Computed values

triclinic Sr6Nb2O11 (strontium niobium oxide) in P1
functional: r2SCAN+rVV10
atomic volume: 15.8 Å^3/atom